Relaxed structures from a DFT study of interstitial Na at the C core of the basal 90° Shockley partial in SiC (P63mc)

They can include metastable forms and reference structures, such as a clean host or a free molecule. Learned potentials proposed many of the starting structures, and made any amorphous part.

The defect in the dipole's cell (C448NaSi448, charge -1), relaxed in r2SCAN:
897
Lattice="19.5304 -20.1947 -1.4829 17.7455 20.1947 1.5496 0 0 12.3107" pbc="T T T"
C 19.075 -17.974 -0.012
Si 20.868 -17.345 -0.004
C 20.959 -15.452 0.012
C 15.674 -15.43 -0.005
Si 17.446 -14.807 0.005
Si 22.75 -14.822 0.021
C 17.49 -12.916 0.02
C 22.8 -12.919 0.036
Si 15.729 -12.284 0.016
Si 21.029 -12.289 0.031
C 10.426 -10.405 0.022
C 15.736 -10.41 0.027
C 21.05 -10.397 0.041
Si 13.965 -9.789 0.025
Si 19.272 -9.771 0.036
C 8.653 -7.928 0.017
C 13.956 -7.919 0.033
C 19.264 -7.881 0.044
Si 10.429 -7.342 0.037
Si 15.715 -7.281 0.04
C 15.682 -5.406 0.048
C 31.812 -5.324 0.032
Si 12.198 -4.884 0.036
Si 6.962 -4.792 0.001
Si 28.185 -4.578 0.035
C 12.205 -3.058 0.028
C 7.048 -2.901 -0.017
C 33.727 -2.819 0.007
C 28.177 -2.605 0
Si 5.341 -2.228 -0.049
Si 31.961 -2.155 -0.014
Si 26.368 -12.303 0.051
C 26.39 -10.389 0.055
Si 24.612 -9.745 0.052
C 24.619 -7.831 0.061
C 29.971 -7.829 0.052
Si 21.033 -7.24 0.054
Si 26.401 -7.177 0.064
C 10.437 -5.496 0.057
C 20.996 -5.353 0.066
C 26.393 -5.258 0.075
Si 17.429 -4.753 0.061
Si 22.76 -4.699 0.08
C 17.341 -2.863 0.073
C 22.659 -2.806 0.104
Si 10.513 -2.394 0.123
Si 15.548 -2.258 0.067
Si 20.839 -2.198 0.088
Si 26.24 -2.075 0.124
C 15.354 -0.365 0.083
C 20.649 -0.312 0.094
Si 18.858 0.306 0.06
Si 24.065 0.371 0.18
C 25.857 -0.22 0.291
C 10.971 -0.57 0.463
C 12.41 -0.546 1.276
C 29.614 -0.196 1.304
C 8.101 -0.376 1.446
Si 4.699 0.307 1.434
Si 31.399 0.384 1.432
Si 18.222 -17.338 1.527
C 18.31 -15.447 1.543
Si 14.82 -14.78 1.536
C 7.806 -5.434 1.546
C 4.434 -2.856 1.493
C 30.997 -2.764 1.536
Si 7.931 -2.274 1.522
Si 2.701 -2.21 1.486
Si 34.659 -2.192 1.54
Si 29.21 -2.053 1.501
C 2.884 -0.313 1.452
C 34.858 -0.298 1.504
Si 36.655 0.329 1.524
C 4.879 2.198 1.473
C 31.571 2.272 1.505
Si 6.705 2.799 1.48
Si 33.342 2.878 1.524
Si 28.158 3.026 1.526
C 6.775 4.703 1.512
C 28.169 4.874 1.541
Si 8.581 5.314 1.547
Si 29.938 5.454 1.542
C 8.611 7.237 1.548
C 12.196 9.767 1.548
Si 10.422 10.435 1.543
C 15.797 12.297 1.536
C 21.108 12.295 1.547
Si 17.582 12.924 1.537
Si 12.24 12.967 1.531
C 17.643 14.818 1.522
C 22.929 14.796 1.538
Si 14.096 15.477 1.513
Si 19.434 15.452 1.524
C 19.544 17.349 1.504
Si 17.798 17.991 1.496
C 23.624 -15.464 1.56
Si 20.091 -14.815 1.553
C 14.848 -12.899 1.552
C 20.14 -12.919 1.567
C 25.469 -12.932 1.588
Si 13.084 -12.272 1.551
Si 18.374 -12.291 1.562
Si 23.696 -12.29 1.579
C 13.085 -10.409 1.563
C 18.389 -10.407 1.572
C 23.719 -10.387 1.587
Si 11.312 -9.796 1.565
Si 16.615 -9.78 1.569
Si 21.938 -9.758 1.583
Si 27.283 -9.744 1.597
C 11.31 -7.936 1.575
C 16.605 -7.898 1.578
C 21.936 -7.858 1.593
C 27.296 -7.818 1.6
Si 7.781 -7.303 1.551
Si 13.076 -7.319 1.58
Si 18.369 -7.264 1.584
Si 23.712 -7.212 1.601
Si 29.079 -7.173 1.59
C 13.062 -5.464 1.59
C 18.335 -5.388 1.592
C 23.682 -5.315 1.616
C 29.096 -5.239 1.576
Si 9.577 -4.843 1.588
Si 14.8 -4.788 1.594
Si 20.089 -4.734 1.608
Si 30.925 -4.665 1.567
Si 25.458 -4.647 1.624
C 9.62 -2.978 1.626
C 14.741 -2.908 1.603
C 20.001 -2.847 1.623
Si 12.962 -2.354 1.566
Si 18.204 -2.25 1.62
C 18.103 -0.362 1.588
Si 16.344 0.188 1.625
C 10.253 2.113 1.591
C 15.927 2.141 1.632
C 21.251 2.224 1.627
C 26.424 2.395 1.633
Si 12.121 2.717 1.583
Si 17.685 2.808 1.622
Si 22.984 2.878 1.634
C 12.157 4.64 1.563
C 17.593 4.702 1.599
C 22.914 4.765 1.605
Si 13.963 5.281 1.579
Si 19.361 5.353 1.6
Si 24.655 5.441 1.593
C 13.962 7.204 1.569
C 19.325 7.249 1.581
C 24.637 7.313 1.578
C 29.945 7.322 1.559
Si 12.181 7.85 1.561
Si 17.54 7.859 1.576
Si 22.863 7.905 1.58
Si 28.173 7.932 1.562
C 17.541 9.756 1.56
C 22.857 9.781 1.569
Si 15.767 10.39 1.553
Si 21.088 10.405 1.562
Si 26.396 10.401 1.57
Si 22.883 12.914 1.551
C 25.372 -2.747 1.659
Si 23.513 -2.16 1.653
C 23.249 -0.281 1.704
Si 9.858 0.231 1.664
Si 21.45 0.331 1.656
Si 26.628 0.55 1.873
Na 14.135 0.661 2.111
Si 28.827 0.552 2.806
Si 5.312 -2.227 3.035
C 5.465 -0.331 2.996
C 32.224 -0.267 2.985
Si 2.026 0.321 3
Si 7.254 0.28 2.986
Si 34.018 0.344 3.037
C 2.199 2.213 3.017
C 7.538 2.168 3.045
C 28.999 2.398 3.044
Si 4.006 2.834 3.023
C 16.884 17.356 3.037
C 19.075 -17.976 3.067
Si 20.868 -17.347 3.077
C 20.959 -15.454 3.091
C 15.674 -15.43 3.072
Si 17.447 -14.808 3.082
Si 22.75 -14.823 3.102
C 17.49 -12.917 3.097
C 22.8 -12.919 3.115
Si 15.729 -12.284 3.094
Si 21.03 -12.289 3.109
Si 26.366 -12.303 3.134
C 10.425 -10.404 3.1
C 15.736 -10.41 3.106
C 21.05 -10.397 3.119
C 26.389 -10.389 3.134
Si 13.965 -9.788 3.106
Si 19.272 -9.771 3.115
Si 24.612 -9.745 3.13
C 8.655 -7.92 3.091
C 13.957 -7.919 3.119
C 19.263 -7.88 3.126
C 24.619 -7.831 3.139
C 29.971 -7.829 3.129
Si 10.429 -7.32 3.109
Si 15.717 -7.282 3.12
Si 21.033 -7.241 3.135
Si 26.401 -7.178 3.142
C 10.431 -5.462 3.125
C 15.69 -5.413 3.131
C 20.994 -5.354 3.149
C 31.812 -5.324 3.109
Si 6.955 -4.783 3.074
Si 12.187 -4.831 3.126
Si 17.447 -4.77 3.141
Si 28.185 -4.578 3.112
C 12.175 -2.974 3.13
C 7.028 -2.895 3.05
C 33.729 -2.819 3.084
C 28.177 -2.605 3.078
Si 15.598 -2.265 3.15
Si 31.963 -2.155 3.063
C 15.639 -0.492 3.126
C 34.186 2.234 3.062
Si 9.378 2.76 3.13
Si 30.755 2.944 3.051
C 9.453 4.669 3.11
C 14.863 4.651 3.133
C 20.265 4.729 3.14
C 25.538 4.84 3.133
C 30.8 4.816 3.077
Si 5.895 5.349 3.058
Si 11.263 5.281 3.115
Si 16.669 5.31 3.132
Si 22.019 5.383 3.139
Si 27.292 5.475 3.091
C 11.283 7.21 3.1
C 16.642 7.219 3.114
C 21.988 7.273 3.121
C 27.288 7.336 3.1
Si 14.856 7.841 3.107
Si 9.508 7.867 3.092
Si 20.208 7.881 3.117
Si 25.515 7.928 3.113
C 14.869 9.749 3.092
C 9.527 9.79 3.083
C 20.204 9.769 3.102
C 25.511 9.791 3.11
Si 13.095 10.403 3.086
Si 18.432 10.395 3.095
Si 23.741 10.409 3.104
C 13.123 12.318 3.072
C 18.458 12.294 3.079
C 23.752 12.289 3.093
Si 14.916 12.933 3.071
Si 20.237 12.924 3.081
C 14.973 14.831 3.055
C 20.293 14.813 3.067
Si 22.077 15.443 3.069
Si 16.774 15.458 3.056
C 26.393 -5.258 3.153
Si 22.758 -4.699 3.161
C 17.38 -2.913 3.151
C 22.657 -2.806 3.187
Si 10.46 -2.32 3.172
Si 20.834 -2.201 3.175
Si 26.24 -2.076 3.202
C 20.632 -0.317 3.194
Si 12.165 0.162 3.228
Si 18.827 0.291 3.184
C 12.903 2.105 3.162
C 18.605 2.189 3.156
C 23.867 2.262 3.179
Si 14.943 2.759 3.192
Si 20.351 2.839 3.161
Si 25.564 2.978 3.169
C 10.445 -0.436 3.258
Si 24.064 0.37 3.259
C 25.856 -0.22 3.368
C 29.615 -0.196 4.381
C 7.974 -0.377 4.526
C 2.844 -0.316 4.55
Si 4.636 0.306 4.546
Si 31.401 0.383 4.509
C 17.971 19.887 4.547
Si 18.221 -17.338 4.606
C 23.619 -15.46 4.645
C 18.309 -15.447 4.62
Si 14.82 -14.779 4.613
Si 20.089 -14.815 4.63
C 14.847 -12.899 4.63
C 20.14 -12.918 4.644
Si 13.083 -12.271 4.628
Si 18.373 -12.29 4.64
C 13.083 -10.407 4.64
Si 11.311 -9.791 4.639
Si 16.615 -9.778 4.648
C 11.307 -7.928 4.646
Si 7.78 -7.305 4.624
C 7.801 -5.438 4.615
Si 30.925 -4.665 4.645
C 4.419 -2.863 4.577
C 30.998 -2.764 4.613
Si 7.88 -2.271 4.597
Si 2.688 -2.212 4.571
Si 34.66 -2.192 4.619
Si 29.211 -2.053 4.579
C 34.858 -0.298 4.583
Si 36.655 0.328 4.605
C 4.857 2.198 4.574
C 31.572 2.272 4.582
Si 6.681 2.807 4.597
Si 33.344 2.878 4.601
Si 28.158 3.026 4.603
C 6.766 4.707 4.61
C 28.169 4.874 4.619
Si 29.937 5.454 4.619
C 8.609 7.237 4.636
C 13.96 7.207 4.649
C 29.945 7.322 4.637
Si 12.178 7.849 4.64
Si 17.539 7.859 4.649
Si 28.173 7.933 4.64
C 12.195 9.767 4.626
C 17.541 9.756 4.633
C 22.857 9.782 4.644
Si 10.421 10.435 4.621
Si 15.767 10.39 4.627
Si 21.088 10.405 4.638
Si 26.398 10.406 4.646
C 15.796 12.296 4.612
C 21.107 12.296 4.623
Si 17.582 12.924 4.613
Si 22.882 12.916 4.627
Si 12.24 12.967 4.608
C 17.642 14.818 4.599
C 22.925 14.799 4.614
Si 14.097 15.477 4.59
Si 19.432 15.452 4.601
C 19.541 17.349 4.58
Si 17.796 17.991 4.572
C 25.466 -12.929 4.671
Si 23.694 -12.288 4.659
C 18.388 -10.406 4.651
C 23.718 -10.386 4.666
Si 21.938 -9.757 4.662
Si 27.283 -9.743 4.675
C 16.604 -7.896 4.66
C 21.936 -7.857 4.673
C 27.296 -7.817 4.678
Si 13.07 -7.301 4.656
Si 18.369 -7.263 4.67
Si 23.712 -7.211 4.68
Si 29.079 -7.173 4.667
C 13.051 -5.438 4.671
C 18.332 -5.388 4.687
C 23.682 -5.315 4.695
C 29.096 -5.239 4.654
Si 9.564 -4.825 4.656
Si 14.801 -4.783 4.672
Si 20.082 -4.728 4.692
Si 25.458 -4.647 4.702
C 9.584 -2.954 4.682
C 14.741 -2.926 4.683
C 19.986 -2.838 4.712
C 25.373 -2.747 4.737
Si 12.974 -2.296 4.681
Si 18.178 -2.224 4.695
Si 23.514 -2.159 4.732
C 12.799 -0.52 4.714
C 18.009 -0.337 4.732
Si 16.148 0.232 4.668
Si 21.452 0.331 4.74
C 10.239 2.094 4.712
C 15.906 2.153 4.689
C 21.253 2.224 4.704
C 26.424 2.395 4.711
Si 12.117 2.711 4.716
Si 17.677 2.8 4.685
Si 22.985 2.879 4.711
C 12.148 4.642 4.674
C 17.59 4.699 4.67
C 22.915 4.765 4.681
Si 8.575 5.312 4.65
Si 13.955 5.285 4.674
Si 19.359 5.351 4.672
Si 24.655 5.441 4.67
C 19.324 7.248 4.656
C 24.637 7.313 4.655
Si 22.863 7.906 4.656
C 23.25 -0.28 4.784
Si 9.747 0.216 4.827
Si 26.629 0.55 4.95
Si 28.828 0.551 5.883
C 19.07 -17.975 6.147
C 15.674 -15.43 6.15
Si 6.942 -4.815 6.145
C 7.002 -2.945 6.12
Si 5.3 -2.244 6.121
Si 31.963 -2.155 6.14
C 5.435 -0.345 6.094
C 32.225 -0.267 6.063
Si 2.015 0.321 6.097
Si 7.212 0.251 6.054
Si 34.018 0.344 6.115
C 7.548 2.144 6.149
C 2.192 2.213 6.105
C 34.185 2.233 6.14
C 28.999 2.398 6.121
Si 3.998 2.838 6.117
Si 30.756 2.944 6.128
Si 5.89 5.354 6.148
C 13.123 12.319 6.149
Si 14.917 12.934 6.147
C 14.973 14.832 6.132
C 20.288 14.811 6.144
Si 22.07 15.437 6.148
Si 16.775 15.458 6.134
C 16.885 17.356 6.116
Si 20.861 -17.344 6.159
C 20.955 -15.451 6.17
Si 17.446 -14.807 6.16
Si 22.744 -14.818 6.182
C 17.489 -12.916 6.175
C 22.797 -12.916 6.194
Si 15.728 -12.283 6.171
Si 21.027 -12.288 6.187
Si 26.368 -12.302 6.213
C 10.425 -10.402 6.175
C 15.734 -10.408 6.183
C 21.049 -10.396 6.197
C 26.39 -10.388 6.212
Si 13.963 -9.784 6.181
Si 19.272 -9.77 6.194
Si 24.613 -9.744 6.208
C 8.652 -7.924 6.166
C 13.954 -7.913 6.191
C 19.265 -7.881 6.206
C 24.619 -7.83 6.217
C 29.972 -7.826 6.207
Si 10.424 -7.322 6.18
Si 15.714 -7.277 6.2
Si 21.033 -7.239 6.213
Si 26.401 -7.177 6.22
C 10.418 -5.467 6.194
C 15.679 -5.405 6.215
C 20.994 -5.35 6.228
C 26.393 -5.257 6.231
C 31.813 -5.323 6.187
Si 12.161 -4.81 6.207
Si 17.423 -4.746 6.218
Si 22.758 -4.697 6.239
Si 28.185 -4.578 6.19
C 12.11 -2.941 6.223
C 17.327 -2.858 6.234
C 33.729 -2.819 6.162
C 28.178 -2.604 6.155
Si 15.527 -2.239 6.218
C 15.313 -0.358 6.246
Si 13.439 0.236 6.177
Si 18.826 0.305 6.25
C 13.186 2.143 6.203
C 18.606 2.202 6.229
Si 9.42 2.725 6.25
Si 14.978 2.776 6.214
Si 20.352 2.845 6.235
Si 25.565 2.978 6.247
C 9.464 4.652 6.209
C 14.904 4.681 6.203
C 20.266 4.735 6.215
C 25.538 4.841 6.21
C 30.8 4.816 6.154
Si 11.27 5.294 6.206
Si 16.682 5.328 6.204
Si 22.021 5.385 6.214
Si 27.292 5.476 6.168
C 11.283 7.219 6.185
C 16.653 7.233 6.19
C 21.989 7.274 6.197
C 27.288 7.337 6.177
Si 14.865 7.85 6.182
Si 9.508 7.872 6.175
Si 20.209 7.881 6.191
Si 25.514 7.929 6.189
C 9.527 9.793 6.162
C 14.871 9.755 6.167
C 20.203 9.768 6.177
C 25.511 9.792 6.185
Si 13.096 10.405 6.162
Si 18.431 10.395 6.17
Si 23.74 10.409 6.181
C 18.456 12.293 6.155
C 23.75 12.287 6.169
Si 20.234 12.922 6.158
C 22.655 -2.804 6.266
Si 10.349 -2.339 6.279
Si 20.832 -2.194 6.252
Si 26.241 -2.075 6.28
C 20.632 -0.31 6.275
Si 24.066 0.371 6.337
C 23.867 2.263 6.257
C 25.858 -0.219 6.446
C 9.745 -0.531 6.622
C 8.216 -0.535 7.382
C 29.616 -0.197 7.458
C 2.858 -0.316 7.643
Si 4.66 0.306 7.641
Si 31.401 0.383 7.586
C 17.964 19.886 7.635
Si 18.217 -17.336 7.685
C 23.617 -15.457 7.721
C 18.307 -15.446 7.699
Si 14.82 -14.78 7.69
Si 20.086 -14.813 7.709
C 14.847 -12.899 7.707
C 20.138 -12.916 7.722
C 25.464 -12.928 7.746
Si 13.082 -12.271 7.705
Si 18.372 -12.29 7.717
Si 23.693 -12.286 7.736
C 13.082 -10.408 7.716
C 18.387 -10.406 7.729
C 23.718 -10.385 7.743
Si 11.31 -9.792 7.715
Si 16.615 -9.778 7.725
Si 21.938 -9.756 7.739
C 11.304 -7.928 7.721
C 16.605 -7.895 7.735
C 21.937 -7.856 7.75
Si 7.773 -7.321 7.703
Si 13.068 -7.303 7.727
Si 18.367 -7.256 7.742
Si 29.08 -7.172 7.745
C 7.79 -5.463 7.695
C 13.043 -5.438 7.739
C 29.097 -5.238 7.732
Si 9.56 -4.88 7.747
Si 14.78 -4.767 7.745
Si 30.926 -4.665 7.722
C 4.423 -2.871 7.665
C 30.998 -2.764 7.691
Si 7.884 -2.369 7.652
Si 2.693 -2.214 7.657
Si 34.658 -2.193 7.698
Si 29.211 -2.053 7.656
C 34.855 -0.298 7.663
Si 16.169 0.286 7.749
Si 36.65 0.328 7.688
C 4.867 2.2 7.659
C 31.572 2.272 7.66
Si 6.702 2.802 7.678
Si 33.343 2.878 7.679
Si 28.158 3.026 7.681
C 6.771 4.705 7.692
C 12.21 4.666 7.737
C 17.603 4.716 7.747
C 28.169 4.874 7.696
Si 8.584 5.306 7.733
Si 13.998 5.313 7.739
Si 19.367 5.359 7.749
Si 24.656 5.442 7.747
Si 29.937 5.454 7.697
C 8.611 7.234 7.716
C 13.975 7.226 7.726
C 19.33 7.254 7.733
C 24.637 7.314 7.732
C 29.944 7.322 7.714
Si 12.187 7.857 7.718
Si 17.546 7.867 7.726
Si 22.863 7.905 7.733
Si 28.173 7.934 7.716
C 12.198 9.772 7.704
C 17.543 9.761 7.711
C 22.855 9.78 7.72
Si 10.423 10.438 7.699
Si 15.768 10.394 7.704
Si 21.086 10.402 7.715
Si 26.397 10.404 7.722
C 15.796 12.299 7.689
C 21.102 12.29 7.7
Si 17.581 12.923 7.691
Si 22.876 12.905 7.705
Si 12.24 12.968 7.685
C 17.641 14.817 7.678
C 22.913 14.782 7.692
Si 19.431 15.45 7.681
Si 14.097 15.477 7.668
C 19.539 17.347 7.666
Si 17.794 17.99 7.655
Si 27.285 -9.742 7.752
C 27.297 -7.816 7.756
Si 23.713 -7.211 7.757
C 18.326 -5.373 7.755
C 23.683 -5.314 7.773
Si 20.08 -4.723 7.766
Si 25.458 -4.646 7.779
C 9.573 -3.047 7.801
C 14.688 -2.879 7.759
C 19.977 -2.832 7.784
C 25.373 -2.746 7.815
Si 12.898 -2.271 7.755
Si 18.171 -2.215 7.767
Si 23.514 -2.158 7.809
C 12.594 -0.388 7.775
C 17.983 -0.329 7.779
Si 21.452 0.336 7.815
C 10.473 2.11 7.784
C 15.933 2.185 7.755
C 21.252 2.229 7.781
C 26.424 2.396 7.788
Si 12.283 2.756 7.751
Si 17.694 2.823 7.759
Si 22.985 2.881 7.788
C 22.915 4.767 7.758
C 23.251 -0.278 7.863
Si 10.708 0.214 7.978
Si 26.632 0.551 8.026
Si 7.487 0.224 9.026
Si 28.829 0.552 8.959
C 5.597 -0.345 9.12
C 32.222 -0.267 9.141
C 19.07 -17.973 9.224
Si 20.861 -17.342 9.234
C 15.673 -15.43 9.228
C 20.954 -15.449 9.247
Si 17.445 -14.807 9.238
Si 15.728 -12.284 9.249
C 8.651 -7.929 9.248
Si 6.95 -4.823 9.231
C 7.027 -2.951 9.214
C 33.728 -2.819 9.24
C 28.178 -2.605 9.232
Si 5.336 -2.24 9.19
Si 31.962 -2.155 9.219
Si 2.021 0.324 9.175
Si 13.527 0.261 9.23
Si 34.015 0.344 9.194
C 7.648 2.126 9.182
C 2.192 2.217 9.181
C 34.182 2.234 9.218
C 28.999 2.398 9.199
Si 3.998 2.842 9.188
Si 30.755 2.944 9.206
C 30.8 4.816 9.231
Si 5.888 5.356 9.22
Si 27.292 5.476 9.245
Si 9.514 7.874 9.248
C 9.53 9.794 9.238
C 14.874 9.761 9.247
Si 13.098 10.408 9.24
Si 18.432 10.396 9.25
C 13.123 12.321 9.227
C 18.455 12.294 9.234
C 23.744 12.278 9.247
Si 14.917 12.934 9.226
Si 20.234 12.919 9.237
C 14.973 14.832 9.211
C 20.288 14.808 9.224
Si 22.071 15.43 9.23
Si 16.775 15.457 9.214
C 16.883 17.355 9.197
Si 22.744 -14.817 9.257
C 17.489 -12.916 9.253
C 22.796 -12.915 9.271
Si 21.027 -12.287 9.265
Si 26.368 -12.3 9.285
C 10.426 -10.404 9.253
C 15.735 -10.41 9.26
C 21.048 -10.395 9.274
C 26.391 -10.387 9.288
Si 13.965 -9.789 9.255
Si 19.271 -9.768 9.27
Si 24.613 -9.744 9.285
C 13.956 -7.92 9.26
C 19.263 -7.876 9.28
C 24.62 -7.83 9.294
C 29.972 -7.826 9.285
Si 10.427 -7.338 9.266
Si 15.713 -7.276 9.27
Si 21.033 -7.237 9.289
Si 26.402 -7.177 9.297
C 10.425 -5.49 9.285
C 15.678 -5.398 9.279
C 20.992 -5.348 9.302
C 26.394 -5.257 9.308
C 31.812 -5.323 9.265
Si 12.167 -4.833 9.278
Si 17.424 -4.744 9.29
Si 22.757 -4.696 9.315
Si 28.186 -4.578 9.268
C 12.117 -2.956 9.292
C 17.329 -2.854 9.302
C 22.652 -2.803 9.341
Si 15.537 -2.238 9.285
Si 20.828 -2.193 9.325
C 15.342 -0.35 9.284
C 20.618 -0.308 9.343
Si 18.81 0.311 9.315
C 13.247 2.159 9.29
C 18.607 2.206 9.306
C 23.868 2.264 9.334
Si 9.529 2.694 9.298
Si 15.02 2.802 9.293
Si 20.355 2.848 9.313
Si 25.565 2.979 9.324
C 9.498 4.636 9.273
C 14.924 4.698 9.282
C 20.268 4.737 9.294
C 25.538 4.842 9.288
Si 11.298 5.291 9.27
Si 16.697 5.34 9.283
Si 22.022 5.386 9.293
C 11.292 7.218 9.258
C 16.66 7.241 9.269
C 21.99 7.275 9.275
C 27.288 7.337 9.254
Si 14.872 7.858 9.262
Si 20.211 7.883 9.271
Si 25.515 7.928 9.267
C 20.203 9.768 9.257
C 25.51 9.791 9.263
Si 23.737 10.403 9.259
Si 10.359 -2.389 9.371
Si 26.243 -2.075 9.356
Si 24.073 0.373 9.412
C 25.863 -0.219 9.523
C 9.963 -0.552 9.719
C 8.357 -0.514 10.473
C 29.613 -0.196 10.536
C 4.438 -2.862 10.734
Si 7.936 -2.347 10.735
Si 2.706 -2.21 10.725
Si 29.21 -2.053 10.734
C 12.759 -0.43 10.722
C 2.902 -0.314 10.695
C 34.854 -0.298 10.74
Si 4.732 0.305 10.67
Si 31.399 0.383 10.665
C 4.89 2.198 10.708
C 31.571 2.272 10.738
Si 6.726 2.788 10.709
C 6.78 4.698 10.746
Si 14.097 15.477 10.746
C 19.54 17.346 10.745
Si 17.795 17.99 10.734
C 17.967 19.887 10.715
Si 18.218 -17.336 10.762
C 23.623 -15.461 10.79
C 18.308 -15.446 10.777
Si 14.82 -14.78 10.769
Si 20.088 -14.813 10.786
C 14.848 -12.9 10.785
C 20.138 -12.917 10.8
C 25.467 -12.931 10.818
Si 13.084 -12.272 10.783
Si 18.372 -12.29 10.795
Si 23.695 -12.289 10.812
C 13.085 -10.409 10.793
C 18.387 -10.406 10.805
C 23.719 -10.386 10.82
Si 11.312 -9.798 10.795
Si 16.614 -9.777 10.801
Si 21.939 -9.757 10.816
Si 27.284 -9.742 10.829
C 11.309 -7.938 10.804
C 16.603 -7.894 10.809
C 21.937 -7.857 10.825
C 27.297 -7.817 10.833
Si 7.777 -7.317 10.785
Si 13.075 -7.321 10.799
Si 18.366 -7.257 10.818
Si 23.713 -7.211 10.834
Si 29.08 -7.173 10.823
C 7.8 -5.455 10.782
C 13.061 -5.465 10.8
C 18.325 -5.373 10.829
C 23.683 -5.314 10.848
C 29.096 -5.239 10.81
Si 9.575 -4.884 10.838
Si 14.795 -4.784 10.819
Si 20.08 -4.725 10.842
Si 30.925 -4.665 10.801
C 14.73 -2.896 10.824
C 30.997 -2.763 10.769
Si 12.956 -2.324 10.809
Si 18.172 -2.22 10.845
Si 34.658 -2.192 10.775
Si 16.164 0.284 10.839
Si 36.649 0.33 10.763
C 15.936 2.18 10.843
Si 12.304 2.767 10.833
Si 17.699 2.821 10.845
Si 33.342 2.878 10.757
Si 28.158 3.026 10.759
C 12.222 4.67 10.812
C 17.603 4.714 10.829
C 22.915 4.768 10.837
C 28.169 4.874 10.774
Si 8.589 5.312 10.782
Si 14.006 5.315 10.816
Si 19.368 5.359 10.83
Si 24.656 5.442 10.826
Si 29.938 5.454 10.775
C 8.611 7.238 10.781
C 13.978 7.226 10.803
C 19.33 7.254 10.814
C 24.638 7.313 10.81
C 29.945 7.322 10.791
Si 12.19 7.858 10.793
Si 17.546 7.867 10.808
Si 22.863 7.904 10.813
Si 28.173 7.933 10.794
C 12.199 9.773 10.781
C 17.543 9.761 10.793
C 22.855 9.779 10.801
Si 10.424 10.438 10.776
Si 15.768 10.394 10.786
Si 21.086 10.402 10.794
Si 26.396 10.401 10.802
C 15.796 12.298 10.769
C 21.103 12.289 10.78
Si 17.582 12.923 10.771
Si 22.877 12.903 10.784
Si 12.241 12.968 10.764
C 17.642 14.817 10.756
C 22.918 14.78 10.773
Si 19.432 15.45 10.76
Si 25.459 -4.647 10.856
C 9.612 -3.045 10.909
C 19.978 -2.833 10.859
C 25.374 -2.747 10.89
Si 23.516 -2.158 10.883
C 17.979 -0.333 10.85
C 23.257 -0.279 10.932
Si 21.463 0.336 10.88
C 10.516 2.089 10.87
C 21.253 2.229 10.858
C 26.424 2.396 10.866
Si 22.986 2.881 10.866
Si 10.988 0.188 11.036
Si 26.63 0.551 11.106
Si 28.827 0.552 12.039
Si 7.469 0.254 12.14
C 5.595 -0.336 12.187
C 32.222 -0.267 12.219
Si 13.497 0.195 12.229
Si 2.036 0.323 12.231
C 2.201 2.216 12.248
C 7.617 2.151 12.236
Si 4.01 2.836 12.249
Si 34.015 0.344 12.271
C 34.183 2.234 12.296
C 28.999 2.398 12.277
Si 9.465 2.743 12.32
Si 30.755 2.944 12.284
C 9.479 4.663 12.321
C 30.8 4.816 12.309
Si 5.895 5.35 12.284
Si 11.28 5.299 12.333
Si 27.292 5.476 12.324
C 11.287 7.221 12.329
C 16.655 7.233 12.348
C 27.288 7.336 12.332
Si 9.511 7.873 12.32
Si 14.866 7.85 12.343
Si 25.515 7.927 12.346
C 9.528 9.793 12.315
C 14.872 9.755 12.328
C 20.204 9.768 12.337
C 25.51 9.789 12.342
Si 13.097 10.405 12.319
Si 18.432 10.395 12.33
Si 23.739 10.404 12.338
C 13.123 12.319 12.305
C 18.457 12.294 12.313
C 23.747 12.281 12.326
Si 14.917 12.934 12.305
Si 20.236 12.921 12.315
C 14.973 14.831 12.289
C 20.293 14.811 12.302
Si 22.077 15.437 12.305
Si 16.774 15.457 12.291
C 16.882 17.355 12.273
C 13.216 2.113 12.388
C 18.607 2.199 12.388
C 23.866 2.263 12.412
Si 15.009 2.777 12.387
Si 20.355 2.846 12.395
Si 25.564 2.978 12.402
C 14.91 4.677 12.366
C 20.266 4.735 12.375
C 25.538 4.841 12.366
Si 16.688 5.329 12.366
Si 22.021 5.385 12.373
C 21.989 7.274 12.355
Si 20.209 7.881 12.352
C 17.976 19.888 13.781
